Simulation summary

crystal & space group & theory & cell volume per atom [Å³ per atom] \\
\hline
Al3As2Sb & Cm & r2SCAN & 25.0 \\